Simulation summary

| crystal | symmetry | system | theory | remark | principal ²³Na hyperfine value (smallest in size) [MHz] | principal ²³Na hyperfine value (middle in size) [MHz] | principal ²³Na hyperfine value (largest in size) [MHz] |
|---|---|---|---|---|---|---|---|
| MgO | Fm-3m | Ga on Mg's site next to Na on Mg's site, charge -1, spin 1/2, about C2v symmetry, nucleus: Na with 6 O at 2.21 to 2.23 Å, part of the defect, 2.89 Å from the atom with the most spin | HSE06 | this charge is never the stable one; the isotropic part lacks core polarization | 2.12 | 2.30 | 3.43 |
| 2H-aluminum nitride | - | Na_Al center, charge 0, spin 1, about Cs symmetry, nucleus: Na with 4 N at 2.15 to 2.21 Å, part of the defect, 2.21 Å from the atom with the most spin | HSE06 | the isotropic part lacks core polarization | 2.75 | -3.40 | -19.4 |